Computed values

According to r2SCAN+rVV10, SrCaBi6 in P4/mmm has an atomic volume of 30.9 Å^3/atom. According to r2SCAN shifted to the HSE06 gap with spin–orbit coupling, CsTlAg$_{2}$Br$_{4}$ in I222 has a n$_{a}$(589 nm) of 2.11, a n (E ∥ b, λ = 589 nm) of 2.08 and a refractive index n$_{c}$ at 589 nm of 2.01. According to r2SCAN meta-GGA, Hf$_{3}$Ti$_{4}$Bi$_{2}$ in C2/m has a PDOS(E$_{F}$) of hafnium 5d orbitals per eV per atom of Hf of 0.65, a PDOS(E$_{F}$) of titanium 3d orbitals per eV per atom of Ti of 0.86, a PDOS(E$_{F}$) of bismuth 6s orbitals per eV per atom of Bi of 0.015 and a PDOS(E$_{F}$) of bismuth 6p orbitals per eV per atom of Bi of 0.095. According to r2SCAN meta-GGA, TiMnGaC in P-3m1 (remark: metallic, and in good metals electrons carry most of the heat) has a bulk-to-shear modulus ratio of 1.32, a speed of longitudinal sound waves of 7.03 km/s, a transverse wave speed c$_{T}$ of 4.31 km/s, a Debye-averaged speed of sound of 4.76 km/s, a T$_{D}$ of 610 K and a minimum lattice thermal conductivity of 1.6 W/(m K). According to r2SCAN meta-GGA, YPd$_{5}$Ge in P4/mmm has an elastic shear modulus of 56.9 GPa, a tensile modulus of 151 GPa, a negative ratio of transverse to axial strain of 0.33, a ρ of 9.81 g/cm³, a bulk modulus (K) of 147 GPa and an A$_{U}$ of 0.30. At the r2SCAN+rVV10 level, La$_{2}$PdTe in Cmcm shows a 5s orbital population per Te atom (occupied states) of 1.6, an occupied Te 5s band center relative to the Fermi level of -11.94 eV, a 5p orbital population per Te atom (occupied states) of 4.3 and an occupied Te 5p band center relative to the Fermi level of -3.71 eV. At the r2SCAN+rVV10 level, Au$_{3}$TaSe$_{4}$ in P$\bar{4}$3m shows a m$_{e}$* of 0.21 m_e. At the r2SCAN meta-GGA level, Y$_{3}$RhAg$_{2}$ in Cmmm shows a ħω_p (intraband, unscreened) of 4.57 eV, a minimum unscreened plasma energy over polarizations of 4.27 eV, a lowest plasmon energy of 11.56 eV, a plasmonic FOM (−Re ε/Im ε) at 633 nm of 0.53, a fraction of incident sunlight absorbed by an opaque specimen of 40 % and a daylight transmission at 10 nm thickness of 49 %. According to r2SCAN meta-GGA, YRhAg in P6$_{3}$/mmc has an average interband contribution to Im(ε) in the 800–2500 nm range of 24. At the r2SCAN+rVV10 level, NaPb$_{2}$BiSe$_{4}$ in P2/m shows an atomic volume of 27.4 Å^3/atom. At the r2SCAN+rVV10 level, BaAgPS$_{4}$ in I$\bar{4}$ shows a P–S nearest-neighbor distance of 2.05 angstrom, an Ag–S nearest-neighbor distance of 2.51 angstrom and a Ba–S nearest-neighbor distance of 3.12 angstrom. According to r2SCAN+rVV10, C$_{5}$H$_{6}$O$_{4}$S$_{3}$ in C2/c has a m$_{e}$* of 2.70 m_e.